Calculated properties

[r²SCAN] Rb7Au5O2 in Immm, (100) surface, ending in Rb7Au5O2 over Rb7Au5O2, from the bulk band edges: electron affinity (EA) = 2.28 eV
[HSE] GeO8P2Pb(100) surface in #15, outermost layer half a layer of Pb, subsurface O, from the bulk band edges: electron affinity (EA) = 0.98 eV
[HSE] La3InTe6 in Cmc21, (010) surface, ending in 2 Te over Te, from the bulk band edges: electron affinity (EA) = 4.11 eV
[r²SCAN] O4RhSb(101) surface in #109, outermost layer Sb, subsurface O, from the bulk band edges: electron affinity (EA) = 3.85 eV
[r²SCAN] AlNbO8Sr4(102) surface in #14, outermost layer O, subsurface Nb, from the bulk band edges: electron affinity (EA) = 1.92 eV
[r2SCAN+rVV10] Cu2InAlTe4 in I-4, (110) surface, ending in Te over CuAl, from the bulk band edges: electron affinity (EA) = 3.95 eV
[r2SCAN+rVV10] MgSe(10-14) surface in #160, outermost layer Mg, subsurface Se, from the bulk band edges: electron affinity (EA) = 3.47 eV
[r²SCAN] CrLa2S6Sc(001) surface in #14, outermost layer half a layer of La2S2, subsurface 2 S, ScCr, 2 S and La2S2, from the bulk band edges: electron affinity (EA) = 3.55 eV